1. Ga3AgP2Se2 (P-4m2): r2SCAN cell volume per atom 22 Å3/atom